Computed values

compound & symmetry & case & functional & remark & result \\
\hline
InGaTe₂ (112̄0) surface & R3̄m & 8.5 Å slab & DFT (PBEsol) & - & average DOS within approximately ±0.2 eV of the Fermi level 0.373 states/eV per atom \\
MgRh & - & (110) slab, with a thickness of about 11 Å & DFT (PBE) & - & average DOS within approximately ±0.2 eV of the Fermi level 0.806 states/eV per atom \\
L12 PtNi3 & Pm-3m & (111) surface, 10.6 Å film & DFT (PBEsol) & doubtful & average DOS within approximately ±0.2 eV of the Fermi level 1.772 states/eV per atom \\
NiFe (112̄0) surface & P6̄m2 & 3.7 Å slab & DFT (PBE) & - & average DOS within approximately ±0.2 eV of the Fermi level 1.323 states/eV per atom; spin polarization ratio near the Fermi energy -72.97 %; highest spin magnetic moment among all atomic sites 3.135 Bohr magnetons \\
Nb2AsP & Imm2 & - & optB88-vdW & - & average DOS within approximately ±0.2 eV of the Fermi level 0.173 states/eV per atom \\
Ti₂AlN (112̄0) surface & P6₃/mmc & 4.5 Å slab & DFT (PBE) & - & average DOS within approximately ±0.2 eV of the Fermi level 0.614 states/eV per atom \\
TiSi2-type TiGe₂ (010) surface & - & 4.3 Å slab & optB88-vdW & - & average DOS within approximately ±0.2 eV of the Fermi level 0.707 states/eV per atom \\
Nb5Te4 & I4/m & (001) surface, 3.6 Å film & DFT (PBEsol) & - & average DOS within approximately ±0.2 eV of the Fermi level 0.765 states/eV per atom \\
GeSb₂Te₄ (101̄1) surface & R3̄m & 3.8 Å slab & r2SCAN meta-GGA & - & average DOS within approximately ±0.2 eV of the Fermi level 0.454 states/eV per atom \\
TiOBr & Pmmn & - & rev-vdW-DF2 & - & average DOS within approximately ±0.2 eV of the Fermi level 0.546 states/eV per atom \\
GdN (110) surface & Fm3̄m & 5.2 Å slab & DFT (PBEsol) & doubtful & average DOS within approximately ±0.2 eV of the Fermi level 0.250 states/eV per atom; spin polarization ratio near the Fermi energy 83.77 % \\
Nb₄CN₂ (100) surface & I4/mmm & 11.1 Å slab & DFT (PBE) & - & average DOS within approximately ±0.2 eV of the Fermi level 0.512 states/eV per atom \\
GaAl2 & C2/m & (100) surface, 14.0 Å film & DFT-LDA & doubtful & average DOS within approximately ±0.2 eV of the Fermi level 0.359 states/eV per atom \\
Fe (110) surface & Fm3̄m & 9.6 Å slab & DFT (PBE) & doubtful & average DOS within approximately ±0.2 eV of the Fermi level 1.912 states/eV per atom \\
ZrNiSi2 & Pmn21 & (100) surface, 3.9 Å film & DFT (PBEsol) & doubtful & average DOS within approximately ±0.2 eV of the Fermi level 0.452 states/eV per atom \\
SrPtIn₂ (001) surface & Cmcm & 12.0 Å slab & DFT (PBEsol) & doubtful & average DOS within approximately ±0.2 eV of the Fermi level 0.555 states/eV per atom \\